Computed values

formula & case & theory & remark & shortest bond length Y-C [Å] & longest bond length Y-C [Å] & shortest bond length Y-O (to the surface) [Å] & longest bond length Y-O (to the surface) [Å] & height above the adsorbate-free surface's top heavy atom [Å] \\
\hline
(101) face of alpha-cristobalite SiO$_2$ carrying 4.9 hydroxyls per square nanometre as single silanols & Y atom (in C12H14O3Y; bonded to 9 C, and to 2 O of the surface) of the adsorbed product of the step O-Y(MeCp)2* + O3 → O-Y(MeCp)(MeCpO3)* (earlier: Y(MeCp)3 binds at O-H and loses MeCp as MeCpH), adsorbed at an areal density of 0.61/nm² & r2SCAN+rVV10 & the product may have lower forms & 2.58 & 3.03 & 2.15 & 2.48 & 1.5 \\